Simulation summary

compound & symmetry & functional & atomic volume [Å^3/atom] \\
\hline
Mo3NbTa2 & R-3m, rhombohedral & LDA & 17 \\